ordered Ba0.5Sr0.5HfO3 [Fm-3m]
functional: r2SCAN
energy relative to the P4/mmm order with 33% unlike pairs: 3.809 meV/atom